Computed values

1. WSi$_2$ (#139), freestanding 2.95-nm-thick (110)-oriented thin film, number of atomic layers N = 13: r2SCAN (remark: this method missed its lab check on elements' work functions) Φ 4.20 eV